DFT results

4H-SiC(0001), with one OH on each top Si atom, reaction O-H* + HfCl4 → O-HfCl3* + HCl (first ligand exchange), 0.98 nm² supercell by r²SCAN+rVV10 (remark: on the hexagonally stacked one of this polytype's two terraces) -> q_Bader of the reacting O atom at the TS -1.48 e, q_Bader of the reacting H atom at the TS 0.58 e, q_Bader of the reacting Hf atom at the TS 2.58 e, q_Bader of the reacting Cl atom at the TS -0.65 e
elementary step Si2H6_ad → 2 SiH3_ad on Mo(110) with a Cl precoverage of 8.9 × 10¹⁴ atoms/cm², supercell area of 1.12 nm² by optB88-vdW//rev-vdW-DF2 (remark: the same calculation in rev-vdW-DF2 missed its lab check on clean surfaces' barriers; the layer rearranges into a higher form than its reference, and a lower one may exist; only an estimate, as no saddle converged) -> reverse activation barrier from the separately adsorbed products 0.75 eV, apparent activation energy relative to the gas-phase reactant 1.28 eV
Cu2 S2 Tl1 [I4/mmm, #139], r²SCAN geometry by PBEsol + Boltzmann transport with a constant relaxation time (remark: the same calculation in r2SCAN missed its lab check on Hall coefficients for a constant mean free path; so anisotropic that a polycrystal's value can lie far from the mean) -> 295 K ordinary Hall coeff. (low field, B along a, − for electrons, + for holes) 1.73 ×10⁻¹⁰ m³/C, ordinary part of the weak-field Hall coefficient at 295 K for H//c (RH < 0 if electron-like) 2.05 ×10⁻¹⁰ m³/C, directionally averaged low-field Hall coefficient R0 at T = 295 K 1.83 ×10⁻¹⁰ m³/C
interstitial C atom beneath the Nb(110) surface, C coverage of 1.6 atoms/nm², most favorable site at most 2.15 Å beneath the surface by rev-vdW-DF2 -> height of the carbon atom over the uppermost atoms of the pristine surface -0.94 Å, shortest C–Nb distance 2.03 Å, net Bader charge of C -1.68 e
antipolar Pbca-Hf0.5Zr0.5O2 with 6.25% of the host cations replaced by silicon, Hf15Zr15Si2O64 SQS supercell, one configuration, matched to the polar phase's (001) plane at 0% biaxial strain, own lowest-energy orientation by r²SCAN+rVV10 -> O effective coordination number 3.1, average length of bonds to O 2.082 Å
a free-standing (010) film of 6 cation layers cut from non-polar orthorhombic (Pbcn) Hf0.5Zr0.5O2, indexed on a 4.9 × 5.7 × 5.2 Å cell, Hf and Zr in alternate planes, with 2 H2O taken up on each face per 26 Å² cell by r²SCAN+rVV10 (remark: not checked against measurements; it may have no barrier to the lower form; sensitive to the arrangement of H; only metastable) -> ECN of cation layer 1 from the higher-vacuum-level face 5.7, ECN of cation layer 2 from the higher-vacuum-level face 5.8, ECN of cation layer 3 from the higher-vacuum-level face 5.8, ECN of cation layer 4 from the higher-vacuum-level face 5.8, ECN of cation layer 5 from the higher-vacuum-level face 5.8, ECN of cation layer 6 from the higher-vacuum-level face 5.7
gaseous FeF, name: iron monofluoride by binary-encounter-Bethe (BEB) theory on Hartree-Fock orbitals with an ωB97M-V threshold (remark: not checked against measurements; Hartree-Fock's electronic state may differ from DFT's; a ground state's spin is unsure) -> electron-impact total ionization cross section (TICS) at 70 eV 4.28 Å², electron-impact total ionization cross section (TICS) at 100 eV 4.36 Å², electron-impact total ionization cross section (TICS) at 200 eV 3.89 Å², electron-impact total ionization cross section (TICS) at 500 eV 2.61 Å², electron-impact total ionization cross section (TICS) at 1000 eV 1.69 Å²
H2S adsorbed on bare amorphous HfO2, coverage 0.84 per nm², intact by rev-vdW-DF2//r²SCAN+rVV10 (remark: not checked against measurements; one small patch, and a learned potential made the glass; at best metastable, as a reacted form is lower in r2SCAN+rVV10) -> adsorption energy E_ads (negative = exothermic) -0.99 eV
the aqueous cleavage of the Si-N bond of Si(NH2)3-N(SiH3)2 (a cluster model of silicon nitride) by H3PO4 with H3O⁺, 3 further explicit waters, etchant at 1 mol/L, its parts already together, associative path by r²SCAN-D4/SMD//B3LYP-D4 (remark: this method missed its lab check; in ωB97M-V/SMD it lies below a neighboring minimum, so is no barrier from that side) -> Gibbs energy ΔG of transition state 2 (transfer of hydrogen) relative to the infinitely separated reactants at 25 °C -95.5 kJ mol⁻¹, TS4 Gibbs energy ΔG referenced to the separate reactants at 25 °C (transfer of hydrogen) -131.0 kJ mol⁻¹
Ge (germanium), substitutional vanadium atom, -1 charge state with 2 unpaired e⁻, excluding scattering by free carriers by PBEsol (partly with r²SCAN force constants) + T-matrix and Boltzmann transport (remark: the same calculation in r2SCAN missed its lab check on dopants that give free carriers; leaves out scattering by the defect's spin or reorientation; from a small supercell, whose images affect the defect strongly; the host's gap nearly or wholly closes in this functional) -> defect concentration for a 10% reduction in lattice thermal conductivity at 300 K 8.5e+18 cm^-3, defect concentration for a 50% reduction in lattice thermal conductivity at 300 K 1.9e+20 cm^-3
amorphous SiO2 with 4.1 OH per nm², reaction O-H* + SiH3Cl → O-SiH2Cl* + H2, 1.45 nm² cell by optB88-vdW//r²SCAN+rVV10 (remark: not checked against measurements; one patch of a glass that a learned potential made; the slab has a lower form) -> final-state energy with products adsorbed, relative to reactants at infinite separation -1.02 eV, overall energy change of reaction from isolated reactants to isolated products -0.95 eV, reaction energy between isolated reactants and isolated products, surface annealed -1.17 eV, desorption energy of the gaseous by-product 0.07 eV
Al(CH3)ClI(ads) → AlClI(ads) + CH3(ads) on γ-TiAl(110) with Al termination by harmonic transition-state theory on r²SCAN+rVV10//rev-vdW-DF2 (remark: the same calculation in rev-vdW-DF2 missed its lab check on barriers; the slab's lower magnetic state isn't used) -> base-10 logarithm of the forward reaction rate constant in s⁻¹ at 200 °C 8.9, base-10 logarithm of the forward reaction rate constant in s⁻¹ at 300 °C 9.5, base-10 logarithm of the forward reaction rate constant in s⁻¹ at 400 °C 9.9, base-10 logarithm of the per-site reverse rate constant in s⁻¹ at 300 °C and unit coverages 11.3, log10 of the fraction of gas-phase collisions with the surface that lead to reaction at 300 °C 0.0
mixed OH- and H-terminated Si(100)-(2×1), one of each on every dimer, OH all on one side of the dimer row, reaction O-H* + O-MoO2Cl* → (O)2MoO2* + HCl (later ligand exchange; following O-H* + MoO2Cl2 → O-MoO2Cl* + HCl; the grafted Mo is bonded to one O of the surface), 1.18 nm² supercell by transition-state theory on ωB97M-V//r²SCAN+rVV10 (remark: r2SCAN+rVV10 missed its lab check on barriers) -> log10(k/s⁻¹) at 100 °C 0.9, log10(k/s⁻¹) at 200 °C 3.2, log10(k/s⁻¹) at 300 °C 4.7, log10(k/s⁻¹) at 400 °C 5.8
alpha-alumina [R-3c, #167], hydrogen–nitrogen complex (H_i–N_O), charge 0, C1 symmetry, atom: the defect's N, with 1 H and 4 Al as neighbours by r2SCAN -> Einstein frequency along the stiffest axis (all other atoms fixed) 981 cm^-1, single-atom vibrational frequency along the axis of intermediate stiffness with all other atoms frozen 768 cm^-1, lowest principal Einstein frequency of the atom with the rest of the lattice held fixed 627 cm^-1
a shorted capacitor of polar (Pca21) Hf0.5Zr0.5O2 (001) between Mo(110) electrodes, 8 cation planes thick, ordered alloy, bcc Mo strained to fit the film, abrupt single-domain model, polarization counted from cubic fluorite, with Ta in place of all the outermost cations and 1/2 O added for each outermost cation at its top interface by PBEsol with a finer k-mesh on r²SCAN+rVV10 geometries (remark: not checked against measurements) -> excess energy of the P↑ state over the P↓ state -0.46 J/m2
amorphous InGaZnO4 (cooled at 3 K/ps), In atom (with a share of the trapped electrons; neighbours O at 2.10, 2.16 and 2.29 Å; nearest metal Ga at 2.80 Å; 1.72 Å from the defect) at an O vacancy holding one H (charge -1; as H on metal; the missing O was bonded to 1 In, 1 Ga and 1 Zn; nearest metals In at 1.7 Å, Ga at 1.8 Å, Zn at 2.1 Å, Zn at 2.8 Å and Ga at 3.1 Å) by LAK on r²SCAN geometries (remark: such values missed their lab check, which had only other elements; a learned potential made the glass; metals trap two of the electrons, and in HSE06 such forms are almost never as stable as charge +1) -> nuclear quadrupole interaction constant C_Q(¹¹⁵In) -309 MHz, η (EFG) 0.37
bare W(110) slab, dicarbonyl(methylcyclopentadienyl)(nitrosyl)molybdenum adsorbed on a full inhibitor layer of acetylacetone (enol) (bound by Hacac → C5H7O2* + ½ H2; 2.7 per nm²), A = 1.48 nm², P = 10 Pa by transition-state theory on optB88-vdW//r²SCAN+rVV10 (remark: not checked against measurements; with estimated vibrations) -> log10 of the equilibrium fractional coverage by the intact molecule at 250 °C, ignoring reactions -8.1
gas-phase reaction Al(CH3CH(CH3)O)I2 → AlHI2 + CH3C(CH3)O by RPBE//PBE0-D3(BJ) (remark: the same calculation in ωB97M-V missed its lab check on main-group barriers; the saddle lies below the separated products) -> activation enthalpy at 298 K (one step) 108.9 kJ mol⁻¹
TiSi2 [Fddd], Co on Ti's site at the stacking fault on (001), with a shift of 1/4[110], axes b < a < c by PBEsol on r²SCAN geometries (remark: not checked against measurements) -> E_seg at the site nearest the fault plane, negative for binding -0.120 eV, ΔE_seg (most favorable site near the fault, negative = segregation favored) -0.147 eV
TiN (titanium nitride) [Fm-3m, #225], Pd_i diffusion by optB86b-vdW on r²SCAN geometries (remark: not checked against measurements) -> migration energy for three-dimensional diffusion 0.50 eV, solution energy at the highest saddle point, relative to bulk Pd 10.60 eV
electron-impact ion-pair formation from gas-phase PtBr2(CO) producing PtBr2⁻ and CO⁺ by ωB97M-V//ωB97X-D3(BJ) (remark: not checked against measurements) -> thermochemical onset at 0 K 12.08 eV
step Rh(CH2CHCH2)* + H* ⟶ CH3CHCH2* + Rh* on the Rh(111) slab by harmonic transition-state theory on RPBE//rev-vdW-DF2 (remark: the saddle is only one stage's, and another may be higher; DFT didn't follow the whole path) -> log₁₀(k1/s⁻¹), forward step, per site with θ = 1 for each adsorbed reactant, T = 200 °C 1.0, log₁₀(k1/s⁻¹), forward step, per site with θ = 1 for each adsorbed reactant, T = 300 °C 3.0, log₁₀(k1/s⁻¹), forward step, per site with θ = 1 for each adsorbed reactant, T = 400 °C 4.4, base-10 logarithm of the per-site reverse rate constant in s⁻¹ at 300 °C and unit coverages 10.3
surface reaction Ti(C2H5)(CH3)Cl2* + H* → Ti(CH3)Cl2* + C2H6* on the Al-terminated Al3Ti(110) surface by RPBE//rev-vdW-DF2 -> reaction barrier referenced to the separately adsorbed reactants 0.59 eV
thermal ALD of RhSi on Si-terminated MnP-type RhSi(011) (axes b < a < c) from [RhCl(PF3)2]2, then SiH3Cl, doses: 10 Pa for 2 s then 100 Pa for 10 s, with 5 s purges by a mean-field microkinetic model on optB88-vdW//rev-vdW-DF2 (worse than guessing on published processes) (remark: this model missed its lab check; growth from the precursor alone may be false; some by-products' volatility is assumed; saturation is unsure, as dense layers rebuild the surface; unlimited, CVD-like growth from an endless supply of gas; the amount may depend on the film's assumed reach) -> net Rh gain per ALD cycle at a substrate temperature of 400 °C 35 atoms/nm², net Si gain per ALD cycle at a substrate temperature of 400 °C 46 atoms/nm²
sinoite (disilicon dinitride oxide), hydrogen–vacancy complex (H_i–V_O), charge -1, atom: N with 3 Si at 1.69 to 2.02 Å, 2.6 Å from the defect by PBEsol ΔSCF on r²SCAN geometries (remark: such values missed their lab check) -> N 1s core-level shift (CLS) referenced to the ideal bulk crystal -1.58 eV
polar orthorhombic (Pca2_1) HfO2, Al on 6.25% of cation sites, Ce on 3.12% of cation sites, compensating O vacancies on 1.56% of O sites, fully relaxed, one Hf29Al2CeO63 special quasirandom structure (SQS), single-domain, x_1 along the long axis and x_3 along P, with P referenced to fluorite by r2SCAN (remark: not checked against measurements) -> piezoelectric strain coefficient d33 -2.2 pm/V, piezoelectric strain coefficient d31 -3.9 pm/V, piezoelectric strain coefficient d32 -1.5 pm/V, piezoelectric strain coefficient d15 -3.4 pm/V, piezoelectric strain coefficient d24 8.0 pm/V, d33,f (clamped film, along c) -3.66 pm/V
hydroxylated bixbyite-type In2O3(111) (3.4 bridging OH nm⁻²), band of the bend of OH bonded to three In (the higher in wavenumber of 2 such; one mode per cell) at the reacting site after the step O-H* + HfCl4 → O-HfCl3* + HCl, 1.8 nm² surface cell by PBEsol (remark: not checked against measurements; the product may have lower forms) -> integrated IR absorption intensity per cell, polarised along the surface normal 0.0 km/mol
amorphous In-Ga-Zn oxide (In:Ga:Zn = 1:3:6), interstitial H (charge 0; as H on metal; nearest metals Zn at 1.7 Å, Zn at 1.7 Å, Ga at 2.8 Å, Zn at 2.8 Å and Zn at 3.1 Å) by LAK on r²SCAN geometries (remark: not checked against measurements; a learned potential made the glass; the structure isn't a minimum in HSE06; this form is never the stable one in HSE06) -> RMS field spread σB of the whole In, Ga and H EPR hyperfine pattern about its center of gravity 11.4 mT, overall ESR hyperfine broadening from In, Ga and H nuclei (standard deviation σ, single dominant nucleus excluded) 2.0 mT, spin participation ratio (as a fraction of a cell of about 150 atoms) 0.067
regular Si-O bond near the interface of HfO2/SiO2 on Si0.75Ge0.25(001) strained to Si, 0.5 Å into the amorphous SiO2 from interface 1, the upper (001) face of Si0.75Ge0.25 against SiO2, total charge 0, reaction: Si-O + H2O → Si-OH + H-O by RPBE (remark: one path at one site in one model; the end differs between HSE06 and r2SCAN; not checked against measurements) -> backward barrier 0.39 eV, energy of the final state relative to the initial state 2.32 eV
amorphous Si36F8O68 representing fluorosilicate glass (SiOF) with 7 at.% F, one triplet O2 molecule, lowest-energy interstitial site of one cell, centre 3.02 Å from the nearest pristine host atom, shortest contact with the host O···F 3.02 Å by r²SCAN+rVV10 (remark: not checked against measurements; the glass is a bond-switching model; the search can miss sites where the gas takes an electron or reacts) -> solution energy (relative to the free gas, negative if bound) -0.31 eV, ΔZPE of dissolution 0.02 eV
O-deficient site (V_O) with added Cl close to the a-HfO2/a-In2O3 interface, 1.0 angstroms inside the HfO2 (amorphous) from interface 1 by r2SCAN (remark: one site in one model; a lower structure may be missing; not checked against measurements) -> defect passivation energy, Cl2 molecule reference, mid-gap Fermi level of amorphous In2O3 (negative = energy released) -0.97 eV, ΔE of the reaction defect + HCl → passivated defect + 1/2 H2 at EF = midgap of amorphous In2O3 (ΔE < 0 exothermic) 0.00 eV
HfSiO4 [I41/amd], La on Si's site by DD-RSH-CAM (remark: a charge may not be stable; this method missed its lab check on levels) -> ZPL energy for electron capture by the 0 charge state 5.57 eV, Franck–Condon shift for electron capture at charge 0 1.72 eV, mean phonon energy of the q → q − 1 electron-capture transition with q = 0 91 meV, S (Huang–Rhys, lower bound) for e⁻ capture at q = 0 18.8, classical activation energy for non-radiative electron capture by a centre of charge 0 2.16 eV, peak emission energy Eem for electron capture at charge 0 (if radiative) 3.85 eV